DFT results

At the rev-vdW-DF2 level, the CH3O/Ni(111) adsorption system shows a minimum bond length from adsorbed-species oxygen to surface nickel of 1.95 Å, an adsorbate C–H bond length of 1.10 Å and an adsorbate C–O bond length of 1.44 Å.